DFT results

compound & space group & method & result \\
\hline
rhombohedral Al4 Au1 Ge2 Y1 & R3̄m & r2SCAN & volume-normalised absorption cross-section of a small spherical particle in water over 400–700 nm 10 μm²/μm³; volume-normalised absorption cross-section of a small spherical particle in water over 700–1350 nm 6.2 μm²/μm³ \\
monoclinic Ba1 K1 S4 V1 & P2₁/m & HSE06 & calculated energy band gap 2.48 eV \\